Simulation summary

According to rev-vdW-DF2, Ir(MeCp)(cod) adsorbed on Ir(211) precovered with 7.7 NH per nm² (1.82 nm² cell, cod: 1,5-cyclooctadiene) (remark: this method missed its lab check on clean surfaces) has an adsorption energy E_ads (negative = bound) of -1.01 eV.
At the r²SCAN+rVV10 level, WF6(ads) on the clean (001) surface of tetragonal W2N isotypic with β-Mo2N (molecularly adsorbed at 0.68 per nm²) (remark: this method missed its lab check; partly dissociated, with a bond stretched by over 18%; the surface is metastable, as it has a lower form) shows an adsorption energy (negative if bound) of -4.14 eV.
At the RPBE-D3//r²SCAN+rVV10 level, MeOH adsorbed on fluorinated bixbyite In2O3(111), with 10.1 F per nm² (molecularly adsorbed at 0.56 per nm²) (remark: not checked against measurements; one of several forms of this termination) shows an adsorption energy (negative if bound) of -1.02 eV.
At the rev-vdW-DF2 level, Al(C2H5)3 adsorbed at 6.6 I nm⁻² precoverage on the Al-terminated γ-TiAl(110) surface (in-plane cell area 1.37 nm²) (remark: this method missed its lab check on clean surfaces; the surface itself rearranges; may include a further rebuilding of the surface) shows an adsorption energy E_ads (negative = bound) of -0.73 eV.